{"compound": "KCO₂H(100) surface", "space_group": "Cmcm", "system": "d_slab = 11.7 Å", "method": "GGA-PBEsol", "IP [eV]": 6.80}
{"compound": "Au₂ZnAt₄(101) surface", "space_group": "I4̄2m", "system": "d_slab = 11.4 Å", "method": "r²SCAN", "IP [eV]": 5.29}